1. monoclinic BiBaO$_3$ in C2/m, no. 12: r2SCAN ΔE$_f$ -2.00 eV atom⁻¹
2. VGaIn$_2$O$_6$ in P-6m2, no. 187: r2SCAN, by a search for non-collinear orders M$_{tot}$ (noncollinear) 2.00 μB per formula unit
3. NbMoMnB2 in P4/mbm, j: 0.71, double counting: fixed, kelvin: 600: PBEsol+DMFT at 600 K with J = 0.71 eV and a fixed double counting magnetic-ion contribution to the states at the poorer edge of the DMFT gap (0 if there is no gap or a wide band sets it) 0.00 %
4. ZrCuNS in Pmn2$_1$, no. 31: r2SCAN magnetic moment per atom 0.00 μ_B/atom